Compound  Symmetry  Case  Functional  Remark  Dissolution energy neglecting zero-point vibrations [eV]  Energy of solution corrected for zero-point vibrations using r2SCAN frequencies [eV]
IrO2  P42/mnm  H trapped at a vacancy of Ir, H next to 1 O, including the vacancy's formation, H taken from H2 gas, removed Ir referred to the pure element  r²SCAN+rVV10 on rescaled r²SCAN geometries  not checked against measurements  2.08  2.24